Computed values

Calculations on a C atom (bonded to 3 H and C) of intact adsorbed acetic acid on adsorbate-free β-Si3N4(10-10) (adsorbed at an areal density of 0.76/nm²) with HSE06 ΔSCF on r2SCAN+rVV10 geometries (remark: not checked against measurements; at best metastable, as a reacted form is lower; a bond of the surface opens) yield a C 1s XPS chemical shift referenced to the C atom bonded to C and 3 H in the free AcOH molecule of -1.66 eV.
With HSE06 ΔSCF on r2SCAN+rVV10 geometries, we obtain for a C atom (bonded to H, C and N; one of 2 alike) of intact adsorbed 1,3-dimethylimidazol-2-ylidene on amorphous SiO2 surface with F at an areal density of 4.1 atoms/nm² (adsorbed at an areal density of 0.69/nm²) (remark: not checked against measurements; one small patch, and a learned potential made the glass; the surface is metastable, as it has a lower form) a core-level C 1s binding-energy shift (relative to C bonded to H, C and N in gaseous IMe) of 1.14 eV.
Calculations on a C atom (bonded to O and 2 C, and to O of the surface) of intact adsorbed hexafluoroacetylacetone (enol) on hydroxylated m-HfO2(001) slab with 7.6 bridge-bonded OH per nm² of surface (adsorbed at an areal density of 0.95/nm²) with r2SCAN ΔSCF on r2SCAN+rVV10 geometries (remark: not checked against measurements; at best metastable, as a reacted form is lower) yield a C 1s core-level shift (CLS) with respect to the C atom of the free Hhfac molecule that is bonded to O and 2 C and lies 1.23, 1.43 and 1.54 Å from its heavy neighbours of -0.36 eV, an initial-state part of the C 1s shift (relative to C bonded to O and 2 C in gaseous Hhfac, 1.23, 1.43 and 1.54 Å from its heavy neighbours) of 0.80 eV and a final-state (screening) part of the C 1s shift (relative to C bonded to O and 2 C in gaseous Hhfac, 1.23, 1.43 and 1.54 Å from its heavy neighbours) of -1.16 eV.
Calculations on a C atom (bonded to H and C, and to Si and Ti of the surface; one of 2 alike) of intact adsorbed C2H2 on pristine (001) facet of C54-type TiSi2 (adsorbed at an areal density of 0.64/nm²) with r2SCAN ΔSCF on r2SCAN+rVV10 geometries (remark: not checked against measurements; the thin slab distorts; the surface is metastable, as it has a lower form) yield a vacuum-referenced C 1s binding-energy shift ΔEb (adsorbate-free work function φ added) from C attached to H and C in gaseous C2H2 of -4.56 eV, an initial-state part of the C 1s shift (relative to C bonded to H and C in gaseous C2H2, after adding the adsorbate-free surface's work function) of -0.35 eV and a final-state (screening) part of the C 1s shift (relative to C bonded to H and C in gaseous C2H2, after adding the adsorbate-free surface's work function) of -4.21 eV.